First-principles data

[DFT-PBE] 4H-Ge(0001) surface (space group P6_3/mmc, hexagonal), 6.7 Å film, hydrogen-capped: slab thickness between the outermost non-H nuclei = 4.049 angstrom, d_min (non-H atoms only) = 2.474 angstrom
[DFT (LDA)] lonsdaleite Si(11-20) surface, 5.7 Å film, hydrogen-capped: slab thickness between the outermost non-H nuclei = 3.776 angstrom, d_min (non-H atoms only) = 2.329 angstrom
[DFT-PBE] SiSn (space group Pmm2), (100) surface, 14.9 Å film, hydrogen-capped: slab thickness between the outermost non-H nuclei = 13.20 angstrom, d_min (non-H atoms only) = 2.360 angstrom
[DFT-PBE] 3C-SiC (space group F-43m), (110) surface, 15.5 Å film, hydrogen-capped: slab thickness between the outermost non-H nuclei = 13.90 angstrom, d_min (non-H atoms only) = 1.875 angstrom
[DFT-PBEsol] GeSi2 (space group C2/m), (100) surface, 17.5 Å film, hydrogen-capped: slab thickness between the outermost non-H nuclei = 15.52 angstrom, d_min (non-H atoms only) = 2.345 angstrom
[DFT-PBEsol] lonsdaleite (C) (space group P63/mmc), (10-10) surface, 4.3 Å film, hydrogen-capped: slab thickness between the outermost non-H nuclei = 2.841 angstrom, d_min (non-H atoms only) = 1.525 angstrom
[DFT-PBEsol] Si5C (space group I-4m2), (100) surface, 7.1 Å film, hydrogen-capped: slab thickness between the outermost non-H nuclei = 5.608 angstrom, d_min (non-H atoms only) = 1.900 angstrom
[DFT-PBE] GeSiC2(110) surface (space group I-42d, tetragonal), 11.1 Å film, hydrogen-capped: slab thickness between the outermost non-H nuclei = 9.540 angstrom, d_min (non-H atoms only) = 1.872 angstrom
[DFT-r2SCAN] zinc-blende SiGe (space group F-43m), (110) surface, 5.9 Å film, hydrogen-capped: slab thickness between the outermost non-H nuclei = 3.875 angstrom, d_min (non-H atoms only) = 2.389 angstrom
[DFT-PBEsol] Ge5Sn(11-20) surface (space group P3m1, trigonal), 4.1 Å film, hydrogen-capped: slab thickness between the outermost non-H nuclei = 2.177 angstrom, d_min (non-H atoms only) = 2.431 angstrom
[DFT-PBEsol] Si2GeSn(11-20) surface (space group R3m, rhombohedral), 8.2 Å film, hydrogen-capped: slab thickness between the outermost non-H nuclei = 6.321 angstrom, d_min (non-H atoms only) = 2.395 angstrom
[DFT (LDA)] GeSi3(100) surface (space group C2/m, monoclinic), 12.6 Å film, hydrogen-capped: slab thickness between the outermost non-H nuclei = 10.17 angstrom, d_min (non-H atoms only) = 2.329 angstrom
[DFT-PBE] Ge2Si3(100) surface (space group C2/m, monoclinic), 11.4 Å film, hydrogen-capped: slab thickness between the outermost non-H nuclei = 10.26 angstrom, d_min (non-H atoms only) = 2.352 angstrom
[DFT-PBEsol] Sn2SiGe3(11-20) surface (space group P3m1, trigonal), 6.3 Å film, hydrogen-capped: slab thickness between the outermost non-H nuclei = 4.325 angstrom, d_min (non-H atoms only) = 2.388 angstrom
[DFT-PBEsol] GeSi5(11-20) surface (space group P3m1, trigonal), 3.9 Å film, hydrogen-capped: slab thickness between the outermost non-H nuclei = 1.941 angstrom, d_min (non-H atoms only) = 2.337 angstrom
[DFT-PBEsol] Si3GeSn2(100) surface (space group Imm2, orthorhombic), 8.2 Å film, hydrogen-capped: slab thickness between the outermost non-H nuclei = 6.282 angstrom, d_min (non-H atoms only) = 2.339 angstrom